At the r2SCAN level, an O atom (bonded to 1 In, 1 Ga and 2 Zn; 3.34 Å from the defect) at an O vacancy holding one H (charge +1; as H on metal; the missing O was bonded to 1 In, 1 Ga and 1 Zn; nearest metals Ga at 1.7 Å, Zn at 2.1 Å, In at 2.3 Å, Zn at 2.8 Å and Zn at 3.0 Å) in non-crystalline InGaZnO4 (remark: not checked against measurements; a learned potential made the glass; without the cell's charged background, about 0.2 eV higher per unit of positive charge; with the core hole its sign may differ) shows an initial-state O 1s core-level binding energy shift relative to the O average in the defect-free film of 0.75 eV and an O 1s binding energy shift without final-state effects, relative to the same atom in the absence of the defect of 0.39 eV.
According to r²SCAN+rVV10, perovskite SrTiO3 with 2 Sr replaced by Ca in a supercell of 8 formula units (one quasi-random cell, stress-free) (remark: not checked against measurements; the perovskite cell's tilts and polarity may come from its cation order) has a total energy relative to the perovskite end members (0.75 SrTiO3 + 0.25 CaTiO3) of 54.9 meV per formula unit.
According to HSE06, near-interfacial V_O in an amorphous HfO2/InGaZnO4 bilayer, both layers amorphous (5.2 Å into the amorphous InGaZnO4 from interface 2, at a site bonded to 1 Ga + 2 In) (remark: one site in one model; shallow levels aren't counted; includes a wider rearrangement of the stack; a lower structure may be missing) has an equilibrium charge state over the entire bandgap of amorphous InGaZnO4 of 2 e.
According to r²SCAN+rVV10//rev-vdW-DF2, the sublimation Ga2(C6H14N3)2(Et)4(s) → Ga2(C6H14N3)2(Et)4(g) (molecular crystal, space group P-1, 1 formula unit per primitive cell) (remark: the same calculation in rev-vdW-DF2 missed its lab check on differences between like compounds) has a vibrationless sublimation energy Δ_subE at 0 K of 168.5 kJ/mol and a heat of sublimation at 298 K (approximated as static energy − 2RT) of 163.5 kJ/mol.
At the transition-state theory on r²SCAN+rVV10 level, MoO2Cl2 adsorbed on a full inhibitor layer of methanesulfonic acid (bound by MeSO3H + NH2* → CH3SO3* + NH3; 3.4 per nm²) on amorphous Si3N4 with 4.3 NH2 and 4.3 NH per nm² (1.16 nm² cell) (remark: not checked against measurements; one patch of a glass that a learned potential made; the slab has a lower form; with estimated vibrations) shows an Arrhenius activation energy of molecular desorption at 400 °C of 0.80 eV, a log₁₀ of the Arrhenius prefactor for desorption of the intact molecule, in s⁻¹, at 400 °C of 17.8, a log10 k_des (k_des in s⁻¹) for desorption of the intact molecule at 250 °C of 10.0, a log10 k_des (k_des in s⁻¹) for desorption of the intact molecule at 400 °C of 11.8 and a log10 k_des (k_des in s⁻¹) for desorption of the intact molecule at 550 °C of 12.9.
At the ωB97M-V//ωB97X-D3(BJ) level, the gas-phase dissociation GaMe(nBu) → Ga(nBu) + CH3 (remark: not checked against measurements) shows a BDE at 0 K of 1.43 eV.
According to CCSD(T)//ωB97X-D3(BJ), the gas-phase dissociative ionization e⁻ + MoCpF → MoCp⁺ + F + 2 e⁻ (remark: not checked against measurements; some of this molecule's thresholds have a large triples correction) has a thermodynamic threshold (T = 0 K) of 12.35 eV.
According to PBEsol, Al substituting for Sc at the coincidence interface of Al3Sc(111) with Ta-terminated WC-type TaN(0001) (one antisite atom per 0.87 nm², matched at 1:4 surface cells, rotated by 0°, TaN strained by -1.6% and -1.6%) (remark: not checked against measurements; an idealized interface, with no sites tried inside the TaN) has an energy change on moving the solute from a substitutional site in bulk Al3Sc to the most stable segregation site of -0.82 eV.
At the r²SCAN-D4/SMD//B3LYP-D4 level, the SiH3–OSiH3 + HF/H3O⁺ reaction in water (Si–O cleavage, cluster model of hydrogen silsesquioxane) (3 further explicit waters, etchant at 1 mol/L, its parts already together, associative path) (remark: this method missed its lab check) shows a maximum Gibbs energy rise from the reactants or any minimum to a later transition state at 25 °C of 54.4 kJ/mol and a decadic logarithm of the Eyring–Polanyi rate per bond in s⁻¹ at 25 °C with the pre-formed etchant complex at 1 mol dm⁻³ of 3.3.
At the ωB97M-V//ωB97X-D3(BJ) level, the gas-phase dissociation Zn(iBu)⁺ → Zn⁺ + iBu (remark: not checked against measurements) shows an E_diss at 0 K of 3.20 eV.
According to DD-PBE0 on HSE06 geometries, Fe at an interstitial site in wurtzite GaN (charge +2, spin 2, about Cs symmetry, nucleus: N with 1 Fe at 1.93 Å and 4 Ga at 1.99 to 2.20 Å, 1.93 Å from the atom with the most spin) has an isotropic ¹⁴N hfcc of 4.44 MHz, a dipolar hyperfine coupling T of ¹⁴N (A∥ = A_iso + 2T) of 0.19 MHz, a CQ(¹⁴N) of -0.27 MHz and an atomic spin population (Voronoi partitioning) of 0.191 electrons.
At the r²SCAN+rVV10 level, Si(111):H, one H on each top Si atom, after substituting I for 2.6 H per nm² (1.15 nm² cell) shows an average Bader charge, before surface modification, on surface Si atoms that receive 1 added I of 0.67 e, a mean net atomic charge (Bader) after modification, surface Si with 1 added I neighbours of 0.31 e, a mean Si–Si back-bond length before modification, for back bonds that stay intact, surface Si bonded to 1 of the added I of 2.346 Å and a dbb(Si–Si), mean over intact back bonds, after modification, surface Si bonded to 1 added I of 2.345 Å.